r2SCAN run on orthorhombic intermetallic Cr3Pt4Ga in Cmmm finished: magnetic moment = 0.00 μB/atom
r²SCAN+U run on orthorhombic silver nickel fluoride (AgNiF3) in Pnma finished: magnetic moment = 0.00 μB/atom
r2SCAN run on tetragonal hafnium titanium oxide (HfTi2O6) in P4_2/mnm finished: magnetic moment = 0.00 μB/atom
r2SCAN run on trigonal platinum dioxide in P-31m finished: magnetic moment = 0.00 μB/atom
r²SCAN+rVV10 run on tetragonal chromium osmium oxide (CrOsO4) in I4_1md finished: magnetic moment = 0.00 μB/atom
r2SCAN run on Zr3C in P3m1 finished: magnetic moment = 0.00 μB/atom
r2SCAN run on monoclinic calcium niobium oxide (Ca3NbO5) in P2_1/c finished: magnetic moment = 0.00 μB/atom
r2SCAN run on Y2Ge in I212121 finished: magnetic moment = 0.03 μB/atom
r2SCAN run on orthorhombic barium gold gallium sulfide (BaAu3GaS4) in Pnna finished: magnetic moment = 0.00 μB/atom
r2SCAN run on cubic Ca2Mg2OF6 in Fd-3m finished: magnetic moment = 0.00 μB/atom
r²SCANh run on Ni2Cr3Te6 in P-31m (remark: the magnetic order is undecided) finished: magnetic moment = 0.00 μB/atom
r2SCAN run on orthorhombic titanium manganese phosphide (TiMnP) in Pnma finished: magnetic moment = 0.67 μB/atom
r²SCAN+U run on monoclinic lutetium nickelate in P2_1/c finished: magnetic moment = 0.20 μB/atom
r²SCAN+rVV10 run on RuTeS in P21 finished: magnetic moment = 0.00 μB/atom
r²SCAN+U run on InGaV2O6 in P-6m2 (remark: the magnetic order is undecided) finished: magnetic moment = 0.40 μB/atom
PBEsol run on cubic iron vanadium nitride (Fe3VN4) in P-43m finished: magnetic moment = 0.00 μB/atom